With CCSD(T)//ωB97X-D3(BJ), we obtain for the OH⁻ + In DEA channel of gaseous In(OH) (remark: not checked against measurements) a thermochemical threshold at 0 K of 2.27 eV.
Calculations on Ge [Fd-3m] (one-dimensional strain normal to (110), laterally clamped) with PBEsol yield a tensile stress (true) at 18% extension of 13.7 GPa, a tensile stress (true) at 21% extension of 14.4 GPa, a tensile stress (true) at 24% extension of 14.7 GPa, a tensile stress (true) at 27% extension of 14.8 GPa, a tensile stress (true) at 30% extension of 14.6 GPa and a tensile stress (true) at 33% extension of 14.2 GPa.
With RPBE//rev-vdW-DF2, we obtain for C6H6* → cyclo[CCHCHCHCHCH]* + H* on the Ru(0001) surface (remark: not checked against measurements) a surface reaction energy ΔE, each adsorbate in its own cell of 0.34 eV.
Calculations on the gas-phase dissociation SnMe(OMe)2⁺ → SnMe(OMe) + OCH3⁺ (rearranged) with ωB97M-V//ωB97X-D3(BJ) (remark: not checked against measurements) yield a dissociation energy (T = 0 K) of 1.93 eV.
With a collision-limit estimate on CCSD(T)//PBE0-D3(BJ) with Lindemann falloff, we obtain for the gas-phase reaction SiCl3N(CH3)2 → SiCl3NCH3 + CH3 (remark: not checked against measurements) a log10 of the upper limit to the rate constant in s⁻¹ at 300 °C in 100 Pa of N2 of -13.7.
With r2SCAN + Landauer transport, we obtain for S solute at the fcc Cu Σ3 (112)[1-10] STGB (on Cu sites, solute coverage 1.6 atoms/nm²) (remark: this method missed its lab check on pure metals' clean boundaries; may not be converged) a RA_doped − RA_clean of 0.254 fΩ m², an ASR (area-specific resistance) of 0.359 fΩ m², an average probability of electron reflection of 28.8 % and a Landauer conductance divided by cross-sectional area of 0.8022 ×10¹⁵ S/m².
Calculations on the etch step *Ga + *OH + HF(g) → *Ga-F + H2O(g) (HF turning OH into H2O) on GaN(10-10) surface with one OH on every surface Ga atom and one H on every surface N atom (simulation box with 0.99 nm² in-plane area) with r2SCAN+rVV10 (remark: charges from the smooth valence density) yield a Bader effective charge of the reacting O atom at the reaction's saddle point of -1.34 e, a Bader effective charge of the reacting F atom at the reaction's saddle point of -0.81 e and a Bader effective charge of the reacting H atom at the reaction's saddle point of 0.70 e.
Calculations on the reaction MoO2Cl2* → MoOCl2* + O* on Mo(110) precovered with 5.3 Cl per nm² (1.12 nm² cell) with r2SCAN+rVV10//rev-vdW-DF2 (remark: the same calculation in rev-vdW-DF2 missed its lab check on clean surfaces' barriers; the layer rearranges into a higher form than its reference, and a lower one may exist; an adsorbed state may be short-lived; it may split as it lands) yield an activation energy from the adsorbed reactant of 0.22 eV.
Calculations on gaseous Ga(iPr)2⁺ (singlet, cation of: diisopropylgallium) with ωB97X-D3(BJ) yield a q_Hirshfeld(Ga) of 0.77 e and a Hirshfeld charge on each isopropyl ligand of 0.11 e.
Calculations on the reaction MoCl4* + H* → MoCl3* + HCl* on Si-terminated tetragonal MoSi2(112) with optB88-vdW//rev-vdW-DF2 (remark: the same calculation in rev-vdW-DF2 missed its lab check; the barrier may be too low, as DFT didn't follow the whole path) yield an activation barrier from reactants adsorbed at infinite separation of 1.45 eV.
Calculations on Al(iPr-amd)(C2H5)* → Al(C2H5)* + iPr-amd* on Al/Co-terminated CoAl(110) (iPr-amd: N,N'-diisopropylacetamidinate) with r2SCAN+rVV10//rev-vdW-DF2 (remark: the same calculation in rev-vdW-DF2 missed its lab check; the slab's lower magnetic state isn't used) yield an activation energy from the adsorbed reactant of 0.29 eV.
With PBEsol, we obtain for the band of the antisymmetric Hf-O stretch of O bonded to three Hf (mixed with the skeletal bend at Hf bonded to Cl and six O; one mode per cell) at the reacting site before the step O-H* + O-HfCl3* → (O)2HfCl2* + HCl (earlier: HfCl4 binds at O-H and loses Cl as HCl) on HfO2(-111) (monoclinic, hydroxylated, terminal OH 2.3/nm², bridging OH 2.3/nm²) (computational cell 1.3 nm² in area) (remark: not checked against measurements) an IR intensity per cell from the dynamic dipole normal to the surface of 80 km/mol.